| Formula | System | Theory | Remark | Mean O 1s binding energy shift in the initial-state approximation, relative to the same atoms without the defect [eV] |
|---|---|---|---|---|
| amorphous InGaZnO$_4$ | 13 O atoms (those within 4 Å of the defect) at an O vacancy (charge 0; the missing O was bonded to 2 In and 1 Zn; nearest metals In at 1.7 Å, In at 2.0 Å, Zn at 2.6 Å, Ga at 3.4 Å and Ga at 3.7 Å) | r²SCAN | not checked against measurements; a learned potential made the glass | 0.03 |